{"formula": "gas-phase silylation Ni(CH2CHCH2)Cp + SiH4 → Ni(CH2CHCH2)(SiH3) + CpH", "xc": "transition-state theory with Eckart tunneling on ωB97M-V//ωB97X-D3(BJ)", "remark": "not checked against measurements; part of the path wasn't followed, so the barrier may be higher", "log₁₀ of the second-order rate constant (cm³ molecule⁻¹ s⁻¹) in the infinite-pressure limit at 100 °C": -30.6, "log₁₀ of the second-order rate constant (cm³ molecule⁻¹ s⁻¹) in the infinite-pressure limit at 200 °C": -26.9, "log₁₀ of the second-order rate constant (cm³ molecule⁻¹ s⁻¹) in the infinite-pressure limit at 300 °C": -24.4, "log₁₀ of the second-order rate constant (cm³ molecule⁻¹ s⁻¹) in the infinite-pressure limit at 400 °C": -22.7}
{"formula": "RuAl (ruthenium aluminide)", "sg": "Pm3̄m", "case": "freestanding 1.05-nm-thick (110)-oriented thin film, slab of 5 atomic layers, ordered Cl adlayer (7.9 atoms/nm²) on the top surface, 300 K, transport along [001]", "xc": "RPBE on rescaled r²SCAN geometries", "remark": "not checked against measurements; functionals differ widely on its moments; the adsorbed atoms are so close that they probably repel and overlap", "ballistic conductance per unit width at E − E_F = -0.2 eV [G₀/nm]": 17.9, "ballistic conductance per unit width at E − E_F = -0.1 eV [G₀/nm]": 17.1, "ballistic conductance per unit width at E − E_F = +0.1 eV [G₀/nm]": 13.3, "ballistic conductance per unit width at E − E_F = +0.2 eV [G₀/nm]": 10.6}
{"formula": "amorphous ternary oxide containing indium and zinc in a mole ratio of 1 to 3", "case": "Zn atom (bonded to 4 O; 2.31 Å from the defect) at an O vacancy (charge +2; the missing O was bonded to 1 In and 3 Zn; nearest metals Zn at 2.0 Å, Zn at 2.3 Å, In at 2.6 Å, Zn at 2.7 Å and Zn at 3.3 Å)", "xc": "r2SCAN", "remark": "not checked against measurements; a learned potential made the glass; without the cell's charged background, about 0.2 eV higher per unit of positive charge; with the core hole its sign may differ", "initial-state chemical shift of the Zn 1s binding energy from its mean in the defect-free film [eV]": 0.53, "defect-induced initial-state shift in the Zn 1s binding energy of the same atom [eV]": 0.40}
{"formula": "4H-silicon carbide", "sg": "P6₃mc", "case": "Pb dopant on a Si site, Wyckoff 2b site, 4-fold coordinated by C, mean neighbour distance 1.89 Å", "xc": "r2SCAN", "minimum Pb–C interatomic distance in charge state 0 [Å]": 2.14, "lead displacement from the lattice site in the 0 charge state [Å]": 0.01}
{"formula": "amorphous In-Ga oxide (In:Ga = 1:5)", "case": "O atom (bonded to 3 Ga; 2.51 Å from the defect) at an O vacancy (charge +2; the missing O was bonded to 3 Ga; nearest metals Ga at 2.1 Å, Ga at 2.6 Å, Ga at 2.7 Å, Ga at 3.1 Å and Ga at 3.4 Å)", "xc": "LAK on r²SCAN geometries", "remark": "such values missed their lab check; a learned potential made the glass; includes a lasting rearrangement of the glass", "¹⁷O quadrupole coupling C_Q (eQV_zz/h) [MHz]": 6.49}
{"formula": "beta-Si3N4", "sg": "P63/m", "case": "Si on N's site next to a vacancy of N, charge 0, on the N site with 3 Si at 1.73 Å and the N site with 3 Si at 1.73 to 1.74 Å", "xc": "r2SCAN", "remark": "such values missed their lab check", "initial-state N 1s core-level shift ΔE_B with respect to the perfect crystal for the atom at 5.2 Å from the defect centre [eV]": -0.17}
{"formula": "the gas-phase reaction AlH2(OEt) → AlH(OEt) + H", "xc": "ωB97M(2)//PBE0-D3(BJ)", "remark": "not checked against measurements", "bond dissociation energy at 298 K (as an enthalpy) [kJ mol⁻¹]": 355.6}
{"formula": "α-aluminium oxide", "case": "complex of a C dopant on an O site and a C dopant on an Al site, charge -1, atom: C with 1 C at 1.32 Å and 2 O at 1.43 to 1.46 Å, part of the defect", "xc": "r2SCAN", "ground-state partial charge on carbon from Bader analysis [e]": 0.58}
{"formula": "amorphous Ga₂O₃", "case": "O atom (bonded to 3 Ga; 3.60 Å from the defect) at an O vacancy (charge 0; the missing O was bonded to 3 Ga; nearest metals Ga at 1.3 Å, Ga at 1.8 Å, Ga at 1.9 Å, Ga at 3.2 Å and Ga at 3.4 Å)", "xc": "LAK on r²SCAN geometries", "remark": "such values missed their lab check; a learned potential made the glass; includes a lasting rearrangement of the glass", "¹⁷O quadrupole coupling C_Q (eQV_zz/h) [MHz]": 5.50}
{"formula": "Ru(101̄5) with adsorbed CH₂CO", "xc": "detailed balance with unit sticking on optB88-vdW//rev-vdW-DF2", "remark": "the same calculation in rev-vdW-DF2 missed its lab check on binding energies", "log10(k_d/s⁻¹) for desorption at 200 °C": -5.5, "log10(k_d/s⁻¹) for desorption at 300 °C": -1.4, "log10(k_d/s⁻¹) for desorption at 400 °C": 1.4}
{"formula": "single layer of Ga₂Se₃ adopting an α-In₂Se₃-type lattice", "case": "in a form with sixfold metals and the middle anion moved along a lattice vector, on the polar form's lattice", "xc": "r2SCAN", "remark": "not checked against measurements", "relative energy (polar phase set to zero) [meV per 5-atom cell]": 16.10}
{"formula": "ruthenium-electrode MIM stack, Ru(0001)/a-Al₂O₃/Ru(0001)", "case": "the stack's interface 2", "xc": "r2SCAN", "remark": "one small model of the interface; the same calculation in HSE06 failed its lab check", "conduction band offset between the metal Fermi level and the oxide, E_CBM − E_F [eV]": 1.63}